compound	space group	method	remark	result	observed
Zr₂AsP	#166	PBEsol	-	logarithmic mean energy of the phonons that couple 17.5 meV; London penetration depth without defects 53 nm; coherence length without defects 675 nm; spread of the superconducting gap over the Fermi surface 65 %; product of λ and the phonons' mean square energy 215 meV²	-
RbIO₃	#160	r2SCAN	-	energy of formation -1.01 eV per atom	-
SrPr₂Pt₃	#63	r2SCAN+rVV10	4f moments left out	net moment 0.00 μB per atom	-
BaS₂O₃	#62	HSE06	-	computed least direct gap 4.98 eV; density 4.00 g/cm³; energy above competing phases 112 meV/atom	-
Ti₂Ta₂Cu₃	#191	anisotropic Eliashberg theory in PBEsol	-	superconducting temperature by anisotropic Eliashberg theory 3.0 K	-
Ca₂Al₃SiH₂	#156	a learned potential, which relaxed it where DFT didn't	-	volume, as a learned potential alone relaxes it 17.64 Å³ per atom; formation energy, as a learned potential alone relaxes it -0.247 eV per atom; energy above rivals, as a learned potential alone relaxes it 156 meV per atom	-
HoCuAgIn	#129	PBEsol, at 300 K with vibrations	-	volume at 300 K with vibrations by PBEsol 18.91 Å³ per atom	-
CsLuHg₄	#191	r2SCAN	-	density 9.91 g/cm³; energy above competing phases 52 meV/atom; cohesive energy 1.44 eV/atom; states at Fermi level 0.55 per eV per atom	-
Ir₃InPbS₂	#166	PBE	-	density 11.93 g/cm³; energy above competing phases 102 meV/atom; cohesive energy 4.98 eV/atom	-
Cs₂CeCl₆	#225	the Bethe-Salpeter equation (on r2SCAN's bands)	-	binding energy of the lowest singlet exciton by the Bethe-Salpeter equation 1.904 eV; height of the first bright exciton above the lowest singlet 297 meV; total oscillator strength of the first bright exciton 0.20 per nm³; height of the lowest singlet exciton above the lowest triplet 38.0 meV	-
BiSBr	P3m1	r2SCAN+rVV10	-	computed band gap 1.93 eV	BiSBr (SbSI type, Pnma): band gap = 1.88 eV
Na₃Br₃(ClO₂)₂	#12	r2SCAN	-	density 2.93 g/cm³; energy above competing phases 280 meV/atom; cohesive energy 2.50 eV/atom	-